Simulation summary

| Crystal | Theory | Remark | Segregation energy relative to the most stable site in bulk Cu (negative = favourable) [eV] |
|---|---|---|---|
| S diffusion along the Σ5 (310)[001] symmetric tilt grain boundary in fcc Cu | RPBE | the same calculation in r2SCAN missed its lab check | -0.85 |